Simulation summary

W2S3Se, sheet, +4% uniaxial strain along a shortest lattice vector, other dimensions held | vdW-DF-cx (remark: doubtful) | ionisation energy 5.47 eV
Hf₄WC₅ (R-3m), uniaxially strained by +1.6% along [0001] | LDA (VWN) | average DOS within approximately ±0.2 eV of the Fermi level 0.202 states/eV per atom
Ga2AlBAs4 (Cm) | r2SCAN | directionally averaged hole effective mass (harmonic mean) 0.171 mₑ
TiTaNb4N6 (P3m1) | PBE | crystal density 8.935 g/cm³ | mean distance to the closest neighbouring atom 2.187 Å | cell length a 3.094 Å | c 15.35 Å | mean Ti-site bond distance (CN = 6) 2.153 Å
Si2C3 (I-4m2), +2.4% uniaxial strain along [001] | LAK | V/N 9.6 Å³ per atom
TaNbO₅ (Pm), under 4.5 GPa pressure | HSE06@PBE | calculated direct gap Eg,dir 4.484 eV
Ge2Si (P3m1), +2% uniaxial strain along [11-20], other dimensions held | r2SCAN | strain energy Es 4.216 meV/atom | uniaxial stress (tension positive) 3.225 GPa
RuNiGe₄ (R-3m), biaxially strained by +2% in the (10-10) plane | PET-OMAD-S (machine-learned potential) | strain energy Es 3.917 meV/atom | mean biaxial stress (tension positive) 1.979 GPa